Fe2Pt3 (Fdd2), (100) surface by r²SCAN (remark: on (100), S nearest to Fe, H to Pt) -> r2SCAN E$_{act}$ for H$_{2}$S_ads dissociation 0.27 eV, DFT-r2SCAN transition-state energy for bond cleavage in H$_{2}$S -0.57 eV
In$_{2}$CdPd$_{2}$ (01-11) surface (No. 164) by r²SCAN (remark: on (01−11), S next to In, H to Pd) -> r2SCAN E$_{act}$ for H$_{2}$S_ads dissociation 0.26 eV, r2SCAN activation energy for H$_{2}$S dissociation from the gas phase 0.00 eV, DFT-r2SCAN transition-state energy for bond cleavage in H$_{2}$S 0.002 eV
tetragonal ZnNi (101) surface by r²SCAN (remark: on (101), nearest to Ni) -> r2SCAN E$_{act}$ for H$_{2}$S_ads dissociation 0.07 eV, DFT-r2SCAN transition-state energy for bond cleavage in H$_{2}$S -0.32 eV
ZnAu$_{5}$Pd$_{2}$ (201) surface (No. 55) by r²SCAN (remark: on (201), S next to Pd and Zn, H to Pd) -> r2SCAN E$_{act}$ for H$_{2}$S_ads dissociation 0.58 eV, DFT-r2SCAN transition-state energy for bond cleavage in H$_{2}$S -0.182 eV
AgPd$_{3}$ (114) surface (No. 139) by r²SCAN (remark: on (114), next to Pd) -> r2SCAN E$_{act}$ for H$_{2}$S_ads dissociation 0.09 eV, DFT-r2SCAN transition-state energy for bond cleavage in H$_{2}$S -0.767 eV